PBEsol on HSE06 geometries gives a complex of a substitutional Bi dopant and a substitutional Pt dopant in diamond cubic silicon (charge 0, spin 1/2, about Cs symmetry, nucleus: Bi with 3 Si at 2.62 to 2.63 Å and 1 Pt at 2.65 Å, part of the defect, 2.65 Å from the atom with the most spin) (remark: the ground state is unsure; the isotropic part lacks core polarization) an isotropic ²⁰⁹Bi hyperfine coupling a of 3389 MHz and an axial ²⁰⁹Bi hyperfine coupling b (A∥ = a + 2b) of 99.0 MHz.

HSE06 predicts that substitutional Bi on the Y site in bixbyite yttrium(III) oxide (charge +1, spin 1/2, on the Y site with 6 O at a mean 2.28 Å, about S6 symmetry, nucleus: Bi with 6 O at 2.25 to 2.26 Å, part of the defect and with the most spin) (remark: this charge is never the stable one; the isotropic part lacks core polarization) has an isotropic ²⁰⁹Bi hyperfine coupling a of 26647 MHz and an axial ²⁰⁹Bi hyperfine coupling b (A∥ = a + 2b) of 2.67 MHz.